Computed values

Compound  Space group  Functional  Remark  E_mix (ref. Ag2CdZn3Ga2S8 and Ag2CdZn3Al2S8, both P1) [meV per atom]
triclinic GaAlZn3CdAg2S8  P1  HSE06  doubtful: it includes the strain energy of another functional's geometry  0.335